Simulation summary

OFR2 run on AlB₂N₃ (space group P4̄m2), (001) in-plane biaxial strain of +1.5% finished: calculated band gap = 2.52 eV